* amorphous In-Ga-Zn-O (In:Ga:Zn = 3:1:2), O atom (bonded to 2 In and 1 Ga; 2.68 Å from the defect) at an O vacancy with one H 2.0 Å away (charge -1; as H on metal; the missing O was bonded to 3 In; the metals nearest to the vacant site are In at 1.7 Å, In at 1.7 Å, In at 2.2 Å, Ga at 3.6 Å and Ga at 3.6 Å): HSE06 on r²SCAN geometries (remark: such values missed their lab check; a learned potential made the glass; metals trap two of the electrons, and in HSE06 such forms are almost never as stable as charge +1) ¹⁷O quadrupole coupling constant (C_Q) 4.61 MHz
* 4H-silicon carbide (P63mc, No. 186), pair made of a sulfur dopant on a carbon site and carbon on the silicon site, lowest-energy structure taken separately for each charge: DFT-r2SCAN (remark: not checked against measurements) minimum principal component of the elastic dipole tensor for q = 0 (positive = expansive) -3.7 eV, middle principal value of the elastic dipole tensor Pij at q = 0 (positive = expands the crystal) -2.8 eV, highest principal component of the elastic dipole tensor, P_max (charge state 0, positive for expansion of the host) 14.6 eV
* the aqueous cleavage of the Si-O bond of Si(CF3)(OH)2-OSiH3 (a cluster model of a low-k film or a silane's monolayer) by OH⁻, 3 further explicit waters, etchant at 1 mol/L, associative path: PBE0-D3(BJ)/SMD//B3LYP-D4 (remark: this method missed its lab check) Gibbs free energy barrier at 25 °C (largest rise from the reactants or any preceding minimum) 52.4 kJ mol⁻¹, log10 of the per-bond transition state theory rate in s⁻¹ at 25 °C in 1 M etchant 3.6
* gallium zinc oxide (amorphous, 1 Ga per 1 Zn), O atom (bonded to 3 Ga; 2.73 Å from the defect) at interstitial H (charge -1; as H on metal; nearest metals Ga at 1.6 Å, Zn at 1.7 Å, Zn at 2.7 Å, Ga at 2.7 Å and Ga at 3.2 Å): DFT-r2SCAN (remark: such values missed their lab check; a learned potential made the glass; usually not the lowest form at this charge; includes a lasting rearrangement of the glass) ¹⁷O quadrupole coupling constant (C_Q) 5.28 MHz, EFG tensor asymmetry 0.18
* cubic zinc selenide, gallium dopant on a zinc site, net charge +1 e: DFT-PBEsol shortest Ga–Se distance around Ga (×4) 2.43 angstrom, Ga–Se stretching force constant for the 4 nearest Se neighbors 5.3 eV/Å²
* reaction Si3H8* → SiH3SiH2* + SiH3* on Ni-terminated δ-Ni2Si(100) (axes b < a < c) precovered with 5.7 CO per nm², 1.05 nm² surface supercell: harmonic transition-state theory on RPBE//rev-vdW-DF2 (remark: the barrier may be too high, as the path starts above the reactants' lowest state) log10 of the probability of reaction per impinging gas molecule at 300 °C, provided the layer does not block it -17.3
* Ni-site Ru at the Σ11 symmetric tilt grain boundary with (113) boundary plane and [1-10] tilt axis in fluorite NiSi2, solute coverage of one atom per 0.72 nm²: RPBE (remark: not checked against measurements; the cut leaves faces that lie above the crystal's plain ones) Rice-Wang change in work of separation per solute atom, solute at its most stable site on either fracture surface (negative if embrittling) 0.81 eV
* sapphire (alumina), pair made of a germanium dopant on an aluminum site and a fluorine dopant on an oxygen site, charge -1, spin 1/2, about C1 symmetry, nucleus: F with 3 Al at 1.80 to 2.02 Å, part of the defect, 2.24 Å from the atom with the most spin: r²SCAN on HSE06 geometries (remark: this charge is never the stable one) net spin within the atom's Voronoi cell 0.015 electrons
* an NbOI2-type monolayer of NbOI2, at -2% strain along the halogen-bridged axis with the other axis held, relaxed from a polar start: DFT (LDA) (remark: the same calculation in r2SCAN+rVV10 missed its lab check; it has no polar well) polar metal displacement dM along the metal–oxygen chain 0.000 angstrom
* amorphous In-Ga-Zn-O (In:Ga:Zn = 1:3:2), O atom (bonded to 2 Ga and 2 Zn; to 2 Ga and 1 Zn without the defect; 3.07 Å from the defect) at an O vacancy holding one H (charge +1; as H on metal; the missing O was bonded to 2 Ga and 1 Zn; nearest metals Ga at 1.8 Å, Zn at 2.0 Å, Ga at 2.8 Å, Zn at 3.3 Å and Ga at 3.5 Å): DFT-r2SCAN (remark: such values missed their lab check; a learned potential made the glass; includes a lasting rearrangement of the glass) ¹⁷O quadrupole coupling constant (C_Q) -3.14 MHz, EFG tensor asymmetry 0.48
* O loss from HCO* to give CH* and O* on the Si-terminated (110) facet of Mo3Si already carrying 17.7 Si adatoms per nm², 1.35 nm² surface supercell: r²SCAN+rVV10//rev-vdW-DF2 (remark: the same calculation in rev-vdW-DF2 missed its lab check on clean surfaces' barriers; the surface itself rearranges; the search may have missed a lower arrangement of the layer) energy barrier for the surface reaction from the adsorbed initial state 0.47 eV, ETS(covered) − ETS(clean), both relative to the gas phase -0.35 eV
* CH2OH adsorbed on Rh(111) precovered with 1.9 acac per nm², 1.57 nm² cell, acac: acetylacetonate: optB88-vdW//rev-vdW-DF2 (remark: the same calculation in rev-vdW-DF2 missed its lab check on clean surfaces) ΔEf (vs. CH4(g), H2O(g), H2(g)) 0.80 eV
* zinc-blende aluminum arsenide, pair made of the aluminum vacancy and a germanium dopant on an aluminum site, in the lowest-lying minimum on its diffusion path: DD-r²SCAN (remark: not checked against measurements) lowest eigenvalue of the elastic dipole tensor in charge state -2, with the Fermi level at the VBM (positive for lattice expansion) -5.6 eV, middle principal elastic dipole moment at charge -2, Fermi level at VBM (sign convention: positive expands the crystal) -5.3 eV, largest principal value of the elastic dipole tensor in charge state -2 with the Fermi level at the VBM (positive for lattice expansion) -4.8 eV
* a rearranged form of fluorinated wurtzite ZnO(10-10), with F, after adsorbing 1.5 HF per nm², 1.34 nm² cell: r²SCAN+rVV10 (remark: a rebuilt layer, which a real surface needn't reach) N_broken (back bonds, per cell) 3
* zinc-blende InP (F-43m), Sb on In's site, net spin 0 μB at charge +2 and 1 μB at charge +1: DFT-HSE06 ΔQ in the one-dimensional configuration coordinate diagram (+2/+1) 1.87 amu^½ Å, max. atomic displacement, +2/+1 0.11 angstrom
* monoclinic HfO2 (P21/c), Ir on Hf's site, charge +2, spin 3/2, about C1 symmetry, nucleus: O with 1 Ir at 1.95 Å and 3 Hf at 2.28 to 2.57 Å, 1.95 Å from the atom with the most spin: r²SCAN on HSE06 geometries (remark: the ground state is unsure) ¹⁷O nuclear quadrupole coupling e²Qq/h -4.37 MHz, net spin within the atom's Voronoi cell 0.228 electrons
* alpha-quartz silica, pair made of the lithium interstitial and a magnesium dopant on a silicon site, lowest-energy structure taken separately for each charge: DFT-r2SCAN (remark: the spin is unsure; the supercell may bias an open shell's anisotropy; not checked against measurements) sensitivity of the defect formation energy to biaxial tensile strain in the (001) plane, charge state +1, electron chemical potential at the VBM -107 meV/%, lowest slope of formation energy vs. tensile strain among defect orientations, uniaxial stress along [100], charge +1, Fermi level at the valence band maximum -71 meV/%, max ∂E_form/∂ε for [100] uniaxial stress, tension positive, maximum taken over orientations, charge state q = +1, εF = VBM 6 meV/%
* monoclinic zirconia (P21/c, No. 14), nitrogen dopant on an oxygen site, O site surrounded by 3 Zr atoms averaging 2.09 Å away, m_tot(q = +3) = 0 μB, m_tot(q = +2) = 1 μB, q = +3 not in its ground-state configuration: DFT-r2SCAN (remark: one charge is never the lowest (negative U); a lower electronic state was found; the host also self-traps holes; such barriers missed their lab check, and real ones can be far lower) ΔEb for hole capture, q = +2 (classical, from potential energy curves along the configuration coordinate) 0.25 eV, hole capture barrier from Marcus theory (initial charge state +2) 0.24 eV
* H_i near the a-La2O3/a-HfO2 interface, depth of 5.2 Å in amorphous HfO2 from interface 1, 1 O neighbor(s) in charge state +1, 3 Hf neighbor(s) in charge state -1: DFT-HSE06 (remark: one site in one model; a metastable level; the H stays a proton, with its electrons on the stack's own atoms; this method missed its lab check; includes rebonding) ΔQ = (Σ mi ΔR_i²)^½ between charge states 0 and -1 10.8 amu^½ Å
* otherwise H-saturated Si(110) surface, band of the antisymmetric stretch of H bonded to B and Ge (one mode per cell) at the reacting site after the step B2H6(g) → BH3* + BH3(g) (at two bonded surface atoms (bare Ge and bare Ge)), 1.3 nm² supercell: r²SCAN+rVV10 (remark: not checked against measurements; the product may have lower forms) per-cell infrared absorption intensity for light polarized normal to the surface 22 km/mol
* an extra Sn atom in amorphous silicon oxycarbide with 9% C and no H, charge +2, Fermi level at mid-gap, mean over cells' lowest sites: DD-PBE0 on r²SCAN geometries (remark: not checked against measurements; the glass is a bond-switching model) dissolution energy with respect to a free Sn atom -1.13 eV
* clean rutile TiO2(110), C atom (in CH3; bonded to 3 H, and to Ti of the surface) of the adsorbed product of the step AlMe3 → AlMe2* + Me*, areal coverage of 0.87 per square nanometer: HSE06 ΔSCF on r²SCAN+rVV10 geometries (remark: its lab check passed, but had no case like this; the product may have lower forms) C 1s core ionization energy (relative to the vacuum level of the surface with no adsorbate, calibrated using one experimental peak) 288.50 eV
* amorphous In-Ga-Zn-O (In:Ga:Zn = 3:2:1), Ga atom (bonded to 4 O; 3.30 Å from the defect) at an O vacancy holding two H (charge 0; as two H on metals; the missing O was bonded to 2 In, 1 Ga and 1 Zn; nearest metals Zn at 1.7 Å, Ga at 2.0 Å, In at 2.8 Å, In at 2.8 Å and In at 3.2 Å): LAK on r²SCAN geometries (remark: such values missed their lab check; a learned potential made the glass; includes a lasting rearrangement of the glass; the sign means little, as η is near 1) nuclear quadrupole coupling constant C_Q of ⁷¹Ga 16.8 MHz
* an extra W atom in phosphosilicate glass with one P to eight Si, charge 0, mean over cells: DFT-r2SCAN (remark: not checked against measurements; the glass is a bond-switching model; a lower path may be missing; an electronic state is unsure) activation barrier for moving 10 Å from the ground-state site 4.81 eV
* Si3N4(10-10) (β phase, NH2: 4.5 nm⁻², NH: 4.5 nm⁻²), Cl atom (bonded to Si; one of 4 alike) of intact adsorbed SiCl4, areal coverage of 0.76 per square nanometer: HSE06 ΔSCF on r²SCAN+rVV10 geometries (remark: its lab check passed, but had no case like this) Cl 2p3/2 core ionization energy (relative to the vacuum level of the surface with no adsorbate, calibrated using one experimental peak) 202.42 eV
* pristine TiN(100), N atom (bonded to 2 C and Zr, and to Ti of the surface; N-C 1.46 Å, N-Zr 2.20 Å, N-surface Ti 2.27 Å) of intact adsorbed ZrCp(NMe2)3, areal coverage of 0.86 per square nanometer: r²SCAN ΔSCF on r²SCAN+rVV10 geometries (remark: not checked against measurements) core-level N 1s binding-energy shift (relative to N bonded to 2 C and Zr in gaseous ZrCp(NMe2)3, a mean over 3 such atoms, after adding the adsorbate-free surface's work function) -0.77 eV, initial-state part of the N 1s shift (relative to N bonded to 2 C and Zr in gaseous ZrCp(NMe2)3, a mean over 3 such atoms, after adding the adsorbate-free surface's work function) 1.19 eV, final-state (screening) part of the N 1s shift (relative to N bonded to 2 C and Zr in gaseous ZrCp(NMe2)3, a mean over 3 such atoms, after adding the adsorbate-free surface's work function) -1.96 eV
* atomic oxygen occupying a subsurface interstice of the stepped Ru(10-15) facet, 14.8 O/nm² adlayer (15 per cell), weakest-bound atom placed in its most stable position 2.15 to 4.3 Å beneath the surface, all others adsorbed: rev-vdW-DF2 max. host atom displacement (combined effect of all O in the cell) 0.48 angstrom, lattice distortion energy of the host per cell, induced by all O atoms together 3.65 eV
* Ge(110) with a full top-site H termination (one H per top Ge atom) after adsorbing 0.7 HCl per nm², removal of one surface atom as GeCl(g), surface unit cell of 1.36 nm²: r²SCAN+rVV10 (remark: not checked against measurements; a rebuilt layer, which a real surface needn't reach; an upper bound) energy required for removal at the least strongly held site found, any ligands being taken from the surface 4.68 eV
* the reaction Co(iPr-amd)2* → Co(iPr-amd)* + iPr-amd* on Co/Si-terminated CoSi(100) precovered with 5.1 Cl per nm², 1.56 nm² cell, iPr-amd: N,N'-diisopropylacetamidinate: harmonic transition-state theory on optB88-vdW//rev-vdW-DF2 (remark: the same calculation in rev-vdW-DF2 missed its lab check on clean surfaces' barriers; includes a transfer of charge that depends on the cell, and is probably overstated; the surface itself rearranges; the layer rearranges into a higher form than its reference, and a lower one may exist; a lower path may have been missed; no saddle was found on the path; may be too fast, as any rise to the separated fragments isn't counted) log10 of the rate constant of the forward reaction in s⁻¹ at 200 °C -7.1, log10 of the rate constant of the forward reaction in s⁻¹ at 300 °C -4.5, log10 of the rate constant of the forward reaction in s⁻¹ at 400 °C -2.7
* AlH(CH3) adsorbed on the CH3-precovered (7.8 nm⁻²), Al/Ir-terminated IrAl(110) surface, 1.02 nm² surface supercell: r²SCAN+rVV10//rev-vdW-DF2 (remark: the same calculation in rev-vdW-DF2 missed its lab check on clean surfaces; the surface itself rearranges; the layer rearranges into a higher form than its reference, and a lower one may exist) E_f relative to Al(s) and CH4(g) -0.15 eV
* niobium diboride (P6/mmm, No. 191), oxygen trapped by the niobium vacancy, O adjacent to 2 B: DFT-r2SCAN (remark: the real crystal is probably full of vacancies, unlike this ideal one) O vibrational energy ħω (lowest of three modes, frozen host lattice) 63 meV, intermediate ħω of the three localized O modes in a rigid host lattice 82 meV, highest vibrational mode energy ħω of O (host atoms fixed) 88 meV
* indium gallium oxide (amorphous, 1 In per 2 Ga), Ga atom (bonded to 4 O at 1.80 to 1.91 Å) (the 3rd highest in coupling of 3 such), quenched sample no. 7, free of defects: DFT-r2SCAN (remark: such values missed their lab check; a learned potential made the glass; the sign means little, as η is near 1) nuclear quadrupole coupling constant C_Q of ⁷¹Ga -19.0 MHz, EFG tensor asymmetry 0.93